{"formula": "MnFe2TcO6", "sg": "R3", "xc": "DFT-PBEsol", "self-consistently computed anisotropy field Ba with the PBEsol functional [T]": 7.00, "self-consistent PBEsol magnetic hardness parameter": 4.01, "upper bound on the maximum energy product (self-consistent PBEsol) [kJ/m³]": 10, "μ_0M (PBEsol) [T]": 0.22}